DFT results

An O atom (bonded to 1 In, 2 Ga and 1 Zn; 3.86 Å from the defect) at interstitial H (charge -1; as H on metal; nearest metals Zn at 1.7 Å, In at 1.9 Å, Ga at 2.9 Å, In at 3.1 Å and Ga at 3.5 Å) in InGaZnO4 quenched into the amorphous state at 270 K ps⁻¹ was studied in LAK on r2SCAN geometries (remark: such values missed their lab check; a learned potential made the glass; usually not the lowest form at this charge; includes a lasting rearrangement of the glass), where its NQCC C_Q for ¹⁷O equals 2.78 MHz.